Simulation summary

| compound | symmetry | method | result |
|---|---|---|---|
| ZnIr<sub>2</sub>Si | P4/mmm | HSE06 | c<sub>33</sub> 262.0 GPa; c<sub>44</sub> 93.61 GPa; ν<sub>H</sub> 0.319; aggregate compressional wave velocity V<sub>P</sub> 4.933 km/s; transverse elastic wave velocity in the polycrystal 2.541 km/s; elastic-constant Debye temperature T<sub>D</sub> 357.4 K |
| Sn<sub>2</sub>Zn<sub>2</sub>SrBa | P-3m1 | HSE06 | c<sub>33</sub> 49.18 GPa; c<sub>44</sub> 28.46 GPa; ν<sub>H</sub> 0.185; aggregate compressional wave velocity V<sub>P</sub> 3.845 km/s; transverse elastic wave velocity in the polycrystal 2.390 km/s; elastic-constant Debye temperature T<sub>D</sub> 252.0 K |
| Al<sub>3</sub>ZnLa | I-4m2 | PBEsol | c<sub>33</sub> 132.3 GPa; c<sub>44</sub> 30.56 GPa; direction-averaged ω<sub>p</sub> 3.358 eV; unscreened plasma energy in the basal plane 3.448 eV; ω<sub>p</sub> ∥ c 3.171 eV; direction-averaged ρλ 26.28 10⁻¹⁶ Ω m² |
| AgCaSrBa<sub>2</sub> | P4/mmm | PBEsol | c<sub>33</sub> 30.60 GPa; c<sub>44</sub> 8.17 GPa; direction-averaged ω<sub>p</sub> 2.277 eV; unscreened plasma energy in the basal plane 2.315 eV; ω<sub>p</sub> ∥ c 2.201 eV; direction-averaged ρλ 36.74 10⁻¹⁶ Ω m² |
| GaCo<sub>2</sub>Ge<sub>2</sub> | P-3m1 | PBEsol | c<sub>33</sub> 342.8 GPa; c<sub>44</sub> 60.91 GPa; ν<sub>H</sub> 0.315; aggregate compressional wave velocity V<sub>P</sub> 5.428 km/s; transverse elastic wave velocity in the polycrystal 2.821 km/s; elastic-constant Debye temperature T<sub>D</sub> 396.2 K |
| Zn<sub>2</sub>Pt<sub>2</sub>Si | P-3m1 | PBEsol | c<sub>33</sub> 204.2 GPa; c<sub>44</sub> 64.52 GPa; direction-averaged ω<sub>p</sub> 6.324 eV; unscreened plasma energy in the basal plane 6.816 eV; ω<sub>p</sub> ∥ c 5.202 eV; direction-averaged ρλ 11.17 10⁻¹⁶ Ω m² |
| Ga<sub>3</sub>Au<sub>3</sub>S<sub>3</sub>Te<sub>2</sub>Se | P31m | rVV10 | c<sub>33</sub> 38.64 GPa; c<sub>44</sub> 9.59 GPa; ν<sub>H</sub> 0.312 |
| TaTi2Mo5 | I4/mmm | HSE06 | c<sub>33</sub> 327.1 GPa; c<sub>44</sub> 32.73 GPa; ν<sub>H</sub> 0.383; aggregate compressional wave velocity V<sub>P</sub> 5.451 km/s; transverse elastic wave velocity in the polycrystal 2.372 km/s; elastic-constant Debye temperature T<sub>D</sub> 318.4 K |
| Al<sub>4</sub>CuIr<sub>2</sub>Pt | P4mm | PBEsol | c<sub>33</sub> 246.3 GPa; c<sub>44</sub> 114.7 GPa; ν<sub>H</sub> 0.352 |
| SrRbSbCl<sub>6</sub> | P312 | PBEsol | c<sub>33</sub> 9.78 GPa; c<sub>44</sub> 5.53 GPa; ν<sub>H</sub> 0.333; aggregate compressional wave velocity V<sub>P</sub> 2.575 km/s; transverse elastic wave velocity in the polycrystal 1.288 km/s; elastic-constant Debye temperature T<sub>D</sub> 131.5 K |
| PbSi<sub>5</sub>C<sub>6</sub> | P-4m2 | PBEsol | c<sub>33</sub> 329.0 GPa; c<sub>44</sub> 175.3 GPa; ν<sub>H</sub> 0.201; aggregate compressional wave velocity V<sub>P</sub> 8.794 km/s; transverse elastic wave velocity in the polycrystal 5.381 km/s; elastic-constant Debye temperature T<sub>D</sub> 785.7 K |
| Ti<sub>2</sub>LiAs<sub>3</sub> | P-4m2 | HSE06 | c<sub>33</sub> 199.7 GPa; c<sub>44</sub> 29.72 GPa; ν<sub>H</sub> 0.293; aggregate compressional wave velocity V<sub>P</sub> 5.623 km/s; transverse elastic wave velocity in the polycrystal 3.041 km/s; elastic-constant Debye temperature T<sub>D</sub> 400.6 K |
| NbTiGe<sub>2</sub>As<sub>2</sub> | P4mm | PBEsol | c<sub>33</sub> 307.0 GPa; c<sub>44</sub> 74.58 GPa; ν<sub>H</sub> 0.224; aggregate compressional wave velocity V<sub>P</sub> 6.003 km/s; transverse elastic wave velocity in the polycrystal 3.580 km/s; elastic-constant Debye temperature T<sub>D</sub> 464.5 K |
| AuSr<sub>2</sub>O<sub>4</sub> | I4/mmm | PBEsol | c<sub>33</sub> 263.2 GPa; c<sub>44</sub> 49.51 GPa; ν<sub>H</sub> 0.303; aggregate compressional wave velocity V<sub>P</sub> 5.255 km/s; transverse elastic wave velocity in the polycrystal 2.796 km/s; elastic-constant Debye temperature T<sub>D</sub> 380.9 K |
| Mg<sub>4</sub>As<sub>2</sub>O | I4/mmm | PBEsol | c<sub>33</sub> 140.9 GPa; c<sub>44</sub> 44.34 GPa; ν<sub>H</sub> 0.247; aggregate compressional wave velocity V<sub>P</sub> 6.178 km/s; transverse elastic wave velocity in the polycrystal 3.581 km/s; elastic-constant Debye temperature T<sub>D</sub> 465.3 K |
| Nb<sub>6</sub>CN<sub>2</sub> | P-31m | HSE06 | c<sub>33</sub> 471.8 GPa; c<sub>44</sub> 148.0 GPa; Γ-point frequency of the computational cell's topmost phonon branch 665.7 cm^-1; enthalpy of mixing ΔH<sub>mix</sub> from the P-31m end members Nb<sub>2</sub>N and Nb<sub>2</sub>C -9.638 meV atom⁻¹; ν<sub>H</sub> 0.296; aggregate compressional wave velocity V<sub>P</sub> 7.454 km/s |
| Ti6P | P-31m | PBEsol | c<sub>33</sub> 181.7 GPa; c<sub>44</sub> 59.02 GPa; ν<sub>H</sub> 0.286; aggregate compressional wave velocity V<sub>P</sub> 6.467 km/s; transverse elastic wave velocity in the polycrystal 3.538 km/s; elastic-constant Debye temperature T<sub>D</sub> 455.6 K |
| RuSc<sub>2</sub>Mg<sub>3</sub> | P4/mmm | PBEsol | c<sub>33</sub> 57.64 GPa; c<sub>44</sub> 49.07 GPa; direction-averaged ω<sub>p</sub> 4.896 eV; unscreened plasma energy in the basal plane 4.806 eV; ω<sub>p</sub> ∥ c 5.071 eV; direction-averaged ρλ 14.08 10⁻¹⁶ Ω m² |
| MgLaAsO | P4/nmm | PBEsol | c<sub>33</sub> 89.40 GPa; c<sub>44</sub> 31.98 GPa; ν<sub>H</sub> 0.255; aggregate compressional wave velocity V<sub>P</sub> 4.772 km/s; transverse elastic wave velocity in the polycrystal 2.737 km/s; elastic-constant Debye temperature T<sub>D</sub> 334.5 K |
| TiBa<sub>2</sub>S<sub>2</sub>Te<sub>2</sub> | I4/mmm | PBEsol | c<sub>33</sub> 82.46 GPa; c<sub>44</sub> 9.63 GPa; ν<sub>H</sub> 0.311; aggregate compressional wave velocity V<sub>P</sub> 3.818 km/s; transverse elastic wave velocity in the polycrystal 1.998 km/s; elastic-constant Debye temperature T<sub>D</sub> 218.5 K |
| Y2Ni2Te | P-6m2 | PBEsol | c<sub>33</sub> 136.3 GPa; c<sub>44</sub> 28.75 GPa; direction-averaged ω<sub>p</sub> 3.042 eV; unscreened plasma energy in the basal plane 3.342 eV; direction-averaged ρλ 14.66 10⁻¹⁶ Ω m²; in-plane ρλ product 12.04 10⁻¹⁶ Ω m² |
| MgLu<sub>2</sub> | P6<sub>3</sub>/mmc | HSE06 | c<sub>33</sub> 99.19 GPa; c<sub>44</sub> 28.33 GPa; ν<sub>H</sub> 0.214; aggregate compressional wave velocity V<sub>P</sub> 3.369 km/s; transverse elastic wave velocity in the polycrystal 2.032 km/s; elastic-constant Debye temperature T<sub>D</sub> 219.8 K |
| Sn<sub>2</sub>Mg<sub>4</sub>BaSi | P4/mmm | PBEsol | c<sub>33</sub> 84.52 GPa; c<sub>44</sub> 32.80 GPa; ν<sub>H</sub> 0.226; aggregate compressional wave velocity V<sub>P</sub> 4.641 km/s; transverse elastic wave velocity in the polycrystal 2.763 km/s; elastic-constant Debye temperature T<sub>D</sub> 308.4 K |
| CaCu2Ge2Y | P-3m1 | SG4 | c<sub>33</sub> 80.52 GPa; c<sub>44</sub> 50.20 GPa; ν<sub>H</sub> 0.224; aggregate compressional wave velocity V<sub>P</sub> 4.944 km/s; transverse elastic wave velocity in the polycrystal 2.948 km/s; elastic-constant Debye temperature T<sub>D</sub> 364.1 K |
| GaIn<sub>4</sub>PSb<sub>4</sub> | R3m | r2SCAN | c<sub>33</sub> 95.83 GPa; c<sub>44</sub> 22.63 GPa; ν<sub>H</sub> 0.277; empirically estimated Vickers hardness 3.824 GPa; aggregate compressional wave velocity V<sub>P</sub> 3.888 km/s; transverse elastic wave velocity in the polycrystal 2.158 km/s |
| KNa2InCl6 | R-3 | PBEsol | c<sub>33</sub> 33.48 GPa; c<sub>44</sub> 10.34 GPa; ν<sub>H</sub> 0.308; aggregate compressional wave velocity V<sub>P</sub> 3.555 km/s; transverse elastic wave velocity in the polycrystal 1.873 km/s; elastic-constant Debye temperature T<sub>D</sub> 205.8 K |
| CsCu2BiCl6 | R-3 | LDA | c<sub>33</sub> 28.18 GPa; c<sub>44</sub> 3.59 GPa; ν<sub>H</sub> 0.428; aggregate compressional wave velocity V<sub>P</sub> 2.649 km/s; transverse elastic wave velocity in the polycrystal 0.939 km/s; elastic-constant Debye temperature T<sub>D</sub> 101.7 K |
| YRb<sub>3</sub>Cl<sub>6</sub> | R-3 | HSE06 | c<sub>33</sub> 17.36 GPa; c<sub>44</sub> 5.42 GPa; ν<sub>H</sub> 0.325; aggregate compressional wave velocity V<sub>P</sub> 2.863 km/s; transverse elastic wave velocity in the polycrystal 1.459 km/s; elastic-constant Debye temperature T<sub>D</sub> 147.0 K |
| Al<sub>4</sub>NP<sub>2</sub>Bi | P-4m2 | PBEsol | c<sub>33</sub> 92.10 GPa; c<sub>44</sub> 30.71 GPa; ν<sub>H</sub> 0.358; aggregate compressional wave velocity V<sub>P</sub> 5.340 km/s; transverse elastic wave velocity in the polycrystal 2.514 km/s; elastic-constant Debye temperature T<sub>D</sub> 313.5 K |
| MoSi2C3 | I-4m2 | PBEsol | c<sub>33</sub> 371.6 GPa; c<sub>44</sub> 85.47 GPa; direction-averaged ω<sub>p</sub> 3.626 eV; unscreened plasma energy in the basal plane 4.092 eV; ω<sub>p</sub> ∥ c 2.438 eV; direction-averaged ρλ 13.29 10⁻¹⁶ Ω m² |
| RbCdInBr6 | P312 | PBEsol | c<sub>33</sub> 12.15 GPa; c<sub>44</sub> 5.42 GPa; ν<sub>H</sub> 0.331; aggregate compressional wave velocity V<sub>P</sub> 2.245 km/s; transverse elastic wave velocity in the polycrystal 1.129 km/s; elastic-constant Debye temperature T<sub>D</sub> 114.1 K |
| SrCaLa2Au | P4/mmm | PBEsol | c<sub>33</sub> 54.52 GPa; c<sub>44</sub> 11.07 GPa; ν<sub>H</sub> 0.335; aggregate compressional wave velocity V<sub>P</sub> 3.150 km/s; transverse elastic wave velocity in the polycrystal 1.570 km/s; elastic-constant Debye temperature T<sub>D</sub> 153.7 K |